With MACE-MPA-0 (machine-learned potential), we obtain for marcasite-type RuP2 a lowest zone-center optical phonon frequency (negative if imaginary) of 151.7 cm-1.

With PBEsol, we obtain for Br1 La1 S4 Sc2 in P4/mmm, #123 (under +4.5% shear between [001] and [100]) a lowest zone-center optical phonon frequency (negative if imaginary) of 18.74 cm-1.

Calculations on Hg1 Se2 Te2 Zn3 in Pmm2, #25 with Stillinger-Weber (force field) yield a lowest zone-center optical phonon frequency (negative if imaginary) of 51.70 cm-1.

With PBE, we obtain for potassium magnesium arsenide (KMgAs) in P4/nmm, #129 (biaxially strained by +3% in the (100) plane) a lowest zone-center optical phonon frequency (negative if imaginary) of 90.83 cm-1.

With PET-OMat-S+D3(BJ) (machine-learned potential), we obtain for hafnium zirconium selenide (HfZrSe4) in C2/m, #12 (under +2.25% shear between [010] and [001]) a lowest zone-center optical phonon frequency (negative if imaginary) of 63.06 cm-1.

With BLYP, we obtain for B1 ScS (biaxially strained by -0.75% in the (110) plane) a lowest zone-center optical phonon frequency (negative if imaginary) of 267.9 cm-1.

With PET-MAD-S 1.6 (machine-learned potential), we obtain for HfZrTiN3 in P3m1 a lowest zone-center optical phonon frequency (negative if imaginary) of 115.5 cm-1.

With PBE, we obtain for sellaite (MgF2) (biaxially strained by -2% in the (001) plane) a lowest zone-center optical phonon frequency (negative if imaginary) of 78.03 cm-1, a direction-averaged optical dielectric constant of 1.979, a static refractive index n(0) averaged over directions of 1.407 and an optical birefringence (extraordinary minus ordinary) of 0.015. In the lab, unstrained MgF2 (P42/mnm) shows a refractive index of 1.37 (at 2300 nm) and a size of the birefringence of 0.012 (single crystal, green light, optically positive). In the lab, unstrained MgF2 (rutile, P42/mnm) shows an electronic permittivity of 1.9.